First-principles data

ωB97M-V//r2SCAN+rVV10 gives the etch reaction CaO(s) + 2 HCl(g) + 2 CO(g) → CaCl2(CO)2(g) + H2O(g) of CaO (bulk) [Fm-3m] (remark: only r2SCAN+rVV10 has a lab check's verdict) an overall reaction energy, normalized per atom removed of 0.22 eV.

HSE06-D3(BJ)//r2SCAN+rVV10 gives the reaction Zn* + 2 F* + HCOOH(g) → ZnF(HCOO)(g) + HF(g) at the added Zn atom (originally bonded to 5 F) on ZnF2(110) with one added ZnF2 unit (1.65 nm² cell) (remark: r2SCAN+rVV10 missed its lab check on which materials etch) an overall reaction energy, normalized per atom removed of 1.98 eV.

HSE06-D3(BJ)//r2SCAN+rVV10 gives the reaction Cu* + Br* + Hacac(g) → Cu vacancy + Cu(acac)(g) + HBr(g) at a top Cu atom (originally bonded to 3 Br) on CuBr(110) slab (1.78 nm² surface cell) (remark: r2SCAN+rVV10 missed its lab check on which materials etch; the whole slab distorted, so it may not be the real surface) an overall reaction energy, normalized per atom removed of 3.70 eV.

RPBE//r2SCAN+rVV10 gives the etch reaction LaF3(s) + NH3(g) → LaF2(NH2)(g) + HF(g) of LaF3 (bulk) [P-3c1] (remark: only r2SCAN+rVV10 has a lab check's verdict) an overall reaction energy, normalized per atom removed of 3.92 eV.

HSE06-D3(BJ)//r2SCAN+rVV10 predicts that the etch reaction 1/2 Y2O3(s) + 3 Hacnac(g) → Y(acnac)3(g) + 1.5 H2O(g) (acnac = 4-iminopent-2-en-2-olate) of bulk Y2O3 [Ia-3] (remark: only r2SCAN+rVV10 has a lab check's verdict) has an overall reaction energy, normalized per atom removed of 0.89 eV.

HSE06-D3(BJ)//r2SCAN+rVV10 predicts that the reaction Al* + 3 F* + Hacac(g) → Al vacancy + AlF2(acac)(g) + HF(g) at a top Al atom (originally bonded to 6 F) on α-AlF3(01-12) at its sixfold-coordinated site (1.92 nm² surface cell) (remark: r2SCAN+rVV10 missed its lab check on which materials etch) has an overall reaction energy, normalized per atom removed of 4.11 eV.

HSE06-D3(BJ)//r2SCAN+rVV10 gives the etch reaction TiO2(s) + 4 CH3SH(g) → Ti(SCH3)4(g) + 2 H2O(g) of bulk TiO2 [P42/mnm] (remark: only r2SCAN+rVV10 has a lab check's verdict) an overall reaction energy, normalized per atom removed of 2.42 eV.

rev-vdW-DF2//r2SCAN+rVV10 gives the reaction Pb* + 2 F* + 2 Si(CH3)3(OCH3)(g) → Pb vacancy + Pb(OCH3)2(g) + 2 SiF(CH3)3(g) at a top Pb atom (originally bonded to 7 F) on β-PbF2(111) (1.35 nm² cell) (remark: r2SCAN+rVV10 missed its lab check on which materials etch; may include a rearrangement of the surface; the vacancy's form may be peculiar to r2SCAN+rVV10) an overall reaction energy, normalized per atom removed of 3.24 eV.